* (101) surface of α-cristobalite SiO2 with 4.9 Q³ silanols per nm², reaction O-AlMeCl* + H2O2 → O-AlCl(OMe)* + H2O (oxidant's insertion; following O-H* + AlMe2Cl → O-AlMeCl* + CH4; the grafted Al is bonded to one O and one OH of the surface), 1.63 nm² cell: rev-vdW-DF2//r²SCAN+rVV10 (remark: not checked against measurements; a higher saddle may lie on the way) transition-state energy above the adsorbed reactants 1.07 eV, energy of the activated complex with the isolated reactants taken as zero 0.21 eV, reverse activation barrier Ea,r with respect to the adsorbed products 4.36 eV
* clean β-Ga2O3 (010) surface, ordered monolayer of the phosphonic acid C6H7O3P (R-PO(OH)2 → RPO3H* + H*, R = phenyl, H* on a surface anion), 1.46 molecules per nm², 1 per cell: BEEF-vdW on rev-vdW-DF2 geometries (remark: this kind of calculation missed its lab check; such changes were mostly too negative; protons moved, so the layer isn't quite the equation's product) surface-dipole contribution to the work function change on coating (vacuum-level step, no band bending) 0.75 eV
* single Sb adatom on monolayer WS2: DFT (PBEsol) (remark: not checked against measurements; a closer site of lower spin may have been missed) adsorption energy referenced to the isolated gas-phase atom (negative if bound) -0.198 eV
* amorphous oxide with a metal composition of In:Ga:Zn = 4:1:1, In atom (neighbours O at 2.18, 2.19, 2.30, 2.37 and 2.45 Å; H at 1.72 Å; nearest metal Ga at 3.10 Å; 1.72 Å from the defect) at an O vacancy with one H 3.2 Å away (charge -1; as H on metal; the missing O was bonded to 2 In, 1 Ga and 1 Zn; the metals nearest to the vacant site are Ga at 1.5 Å, In at 1.9 Å, In at 2.1 Å, Ga at 3.7 Å and In at 3.8 Å): LAK on r²SCAN geometries (remark: such values missed their lab check, which had only other elements; a learned potential made the glass; it may ionize in a larger cell; metals trap two of the electrons, and in HSE06 such forms are almost never as stable as charge +1; includes a lasting rearrangement of the glass) nuclear quadrupole interaction constant C_Q(¹¹⁵In) -401 MHz, η (EFG) 0.41
* initially clean Mo(211) after adsorption of 8.3 Br atoms per nm², reaction 1/2 Br2(g) → Br(surface), 0.97 nm² cell: RPBE//r²SCAN+rVV10 (remark: r2SCAN+rVV10 missed its lab check; r2SCAN+rVV10's magnetism here may be an artefact) cumulative average reaction energy up to this coverage, starting from zero -2.11 eV, incremental reaction energy, averaged from 6.2 per nm² up to this coverage -1.46 eV
* Al(C2H5)3 adsorbed on Al-terminated RuAl(100) precovered with 1.9 dmbd per nm², 1.61 nm² cell, dmbd: 2,3-dimethylbutadiene: rev-vdW-DF2 shortest adsorbate-surface Al-Al bond length 2.64 angstrom, shortest Al-Ru distance (adsorbate Al, surface Ru) 2.81 angstrom, shortest C-Al distance (adsorbate C, surface Al) 2.21 angstrom, length of the longest Al-C bond within the adsorbed species 2.17 angstrom, maximum C-C bond length within the adsorbate 1.55 angstrom
* W (Im-3m), ordered alloy with S on 1 of 16 W sites, neutral W15S cell of symmetry P4mm, in tension along [100], other stresses relaxed: DFT (r2SCAN) (remark: the cell distorts with no load, and only one orientation of that was followed) transverse strain ε⊥ orthogonal to [010] and the load under an applied tensile strain of 1% -0.3 %, transverse strain ε⊥ orthogonal to [010] and the load under an applied tensile strain of 2.5% -0.7 %, transverse strain ε⊥ orthogonal to [010] and the load under an applied tensile strain of 5% -1.3 %, transverse strain ε⊥ orthogonal to [010] and the load under an applied tensile strain of 7.5% -1.9 %, transverse strain ε⊥ orthogonal to [010] and the load under an applied tensile strain of 8.8% -2.3 %, transverse strain ε⊥ orthogonal to [010] and the load under an applied tensile strain of 10% -2.6 %
* Si–H bond rupture in aqueous medium with F⁻ as the etching species (SiGe represented by the cluster SiH(GeH3)(OH)–H), 3 further explicit waters, etchant at 1 mol/L, an alternative to the lowest path found, associative path: LC-ωPBE-D3(BJ)/SMD//B3LYP-D4 (remark: this method missed its lab check; rough, as a constrained structure stands in for a saddle) Gibbs energy of activation at 25 °C taken as the largest increase from the reactants or any preceding minimum 96.4 kJ mol⁻¹
* CoSi2 (Fm-3m), free-standing 1.24 nm thick (100) film, 9 atomic layers, both faces Si-terminated, with 7.1 O atoms/nm² adsorbed in an ordered layer on the top face: RPBE on rescaled r²SCAN geometries N(EF) per atom of the conductor 0.415 states/(eV atom)
* corundum (Al2O3), substitutional F impurity at the O site adjacent to a substitutional Ca impurity at the Al site, charge +2, spin 1, about C1 symmetry, nucleus: Al with 6 O at 1.80 to 2.04 Å, 6.44 Å from the atom with the most spin: r²SCAN on HSE06 geometries (remark: the isotropic part lacks core polarization) a_iso(²⁷Al) -6.78 MHz, ²⁷Al anisotropic hyperfine constant b (A∥ = a + 2b) -0.32 MHz
* WOCl4 adsorbed on (112)-oriented, Si-terminated tetragonal WSi2 after prior adsorption of 18.5 W atoms/nm², 1.24 nm² cell: rev-vdW-DF2 (remark: an adsorbed state may be short-lived; it may split as it lands; the layer is metastable) shortest adsorbate-surface W-W bond length 2.63 angstrom, shortest Cl-W distance (adsorbate Cl, surface W) 2.42 angstrom, shortest O-W distance (adsorbate O, surface W) 2.06 angstrom, length of the longest W-Cl bond within the adsorbed species 2.76 angstrom, intra-adsorbate W–O bond length 1.96 angstrom
* third transition state (TS3) in the mechanism by which HCl breaks the Ge–O bond of Ge(OH)-OGeOH (a cluster representing GeO) in water, 3 further explicit waters, etchant at 1 mol/L, its parts already together, associative path; at this point: H transfer: ωB97M-V/SMD//B3LYP-D4 WBI of the Ge–O bond to the leaving group 0.65, central Ge atomic charge (IAO) 0.90 e, partial charge on the leaving oxygen from intrinsic atomic orbital analysis -0.83 e
* amorphous Ga-Zn-O with Ga:Zn = 1:1, O atom (bonded to 1 Ga and 2 Zn at 1.81 to 1.91 Å), defect-free, quenched sample 7: DFT (r2SCAN) (remark: such values missed their lab check; a learned potential made the glass) ¹⁷O quadrupole coupling C_Q (eQV_zz/h) 4.77 MHz, η (EFG) 0.62
* reaction Ru(PhEt)(chd)* → Ru(PhEt)* + chd* on Ru(10-11), PhEt: ethylbenzene, chd: 1,3-cyclohexadiene: optB88-vdW//rev-vdW-DF2 (remark: the same calculation in rev-vdW-DF2 missed its lab check; only an estimate, as no saddle converged) ETS relative to the gas-phase reactant 0.43 eV
* Si vacancy near the SiO2/relaxed Si0.25Ge0.75(001) interface, 1.0 Å into the Si0.25Ge0.75 from interface 1, at a site bonded to 1 Ge + 1 O + 2 Si: DFT (r2SCAN) (remark: one site in one model; one charge is only metastable; a nearby site is lower; a lower state of another sort isn't counted; includes a wider rearrangement of the stack; its rebonding leaves an atom further out short of a bond; the same calculation in HSE06 missed its lab check) thermodynamic charge-state transition energy (+1/0) from the valence band top of Si0.25Ge0.75 -0.51 eV
* bare m-ZrO2(001) surface, ordered monolayer of the thiol C10H5F17S (R-SH → RS* + H*, R = 1H,1H,2H,2H-perfluorodecyl, H* on a surface anion), 1.86 molecules per nm², 1 per cell: r²SCAN+rVV10 on rev-vdW-DF2 geometries (remark: this kind of calculation missed its lab check; such changes were mostly too negative; the surface may rebuild to a lower form) surface-dipole contribution to the work function change on coating (vacuum-level step, no band bending) -0.13 eV
* Si(110) slab with H atoms on the remaining surface sites, band of the antisymmetric B-Cl stretch of Cl bonded to B (one mode per cell) at the reacting site after the step BCl3(g) → BCl2* + Cl* (at two bonded surface atoms (bare Si and bare Si)), 1.3 nm² cell: DFT (PBEsol) (remark: not checked against measurements; the product may have lower forms; rough, from few k-points) per-cell infrared absorption intensity summed over x and y in the surface plane 280 km/mol
* an O vacancy with added Se near the interface of amorphous Al2O3 on amorphous InGaZnO4, 0.2 Å into the amorphous InGaZnO4 from interface 1: DFT (r2SCAN) (remark: one site in one model; not checked against measurements) binding energy Eb referenced to an isolated Se atom, positive for a bound state, with the defect charge unchanged at 0 2.22 eV
* B3-type Al0.67Sc0.33N with cation-site occupancies of 8.33% Mg and 8.33% Si, stress-free, one quasi-random Al24Sc16Si4Mg4N48 cell: HSE06 on r²SCAN+rVV10 geometries (remark: not checked against measurements) ΔE_VBM with respect to the wurtzite phase (aligned at anion sites) 0.00 eV, CBO with respect to the wurtzite phase (anion-aligned, positive if higher than in wurtzite) -0.47 eV
* gas-phase insertion pathway from Pt(CH3)2(CO)2 + SiCl2 to Pt(SiCl2CH3)(CH3)(CO)2: ωB97X-D3(BJ) first reactant's reacting Pt–C bond length 2.09 angstrom, Pt–C Mayer bond order in the first reactant (reacting bond) 0.88, Hirshfeld atomic charge on platinum in reactant 1 0.27 e
* β-Si3N4(0001) with 6.0 NH2/nm² and 6.0 NH/nm², band of the rock of NH2 bonded to Si (3 modes per cell) at the reacting site before the step N-H* + HfCp(NMe2)3 → N-Hf(C5H5)(NMe2)2* + HNMe2, 1.5 nm² cell: rev-vdW-DF2 (remark: not checked against measurements) absolute IR intensity A per cell (E-field perpendicular to the surface) 3.6 km/mol
* amorphous In-Zn-O with In:Zn = 1:1, O atom (bonded to 2 In and 2 Zn; 3.05 Å from the defect) at interstitial H (charge +1; as a hydroxyl; nearest metals In at 2.6 Å, In at 2.7 Å, In at 2.7 Å, In at 2.8 Å and In at 2.9 Å): DFT (r2SCAN) (remark: not checked against measurements; a learned potential made the glass; without the cell's charged background, about 0.2 eV higher per unit of positive charge; with the core hole its sign may differ) O 1s XPS binding energy shift (initial-state approximation) referenced to the mean of all O sites in the defect-free film 0.26 eV, initial-state O 1s core-level shift (CLS) from the same atom's binding energy in the pristine structure 0.06 eV
* bimolecular gas-phase exchange HfCl4 + GeH4 → HfHCl3 + GeH3Cl: transition-state theory with Eckart tunneling on ωB97M-V//ωB97X-D3(BJ) (remark: not checked against measurements) log10 k at 100 °C (high-pressure limit, k in cm³ molecule⁻¹ s⁻¹) -33.5, log10 k at 200 °C (high-pressure limit, k in cm³ molecule⁻¹ s⁻¹) -29.1, log10 k at 300 °C (high-pressure limit, k in cm³ molecule⁻¹ s⁻¹) -26.3, log10 k at 400 °C (high-pressure limit, k in cm³ molecule⁻¹ s⁻¹) -24.3
* SiHCl3(ads) → SiCl3(ads) + H(ads) on Si-terminated IrSi(011), axes b < a < c, at an Si precoverage of 7.6 nm⁻², 1.57 nm² cell: RPBE//rev-vdW-DF2 (remark: the reactant is unbound in this method, so this means little) Ea from the adsorbed reactant 0.40 eV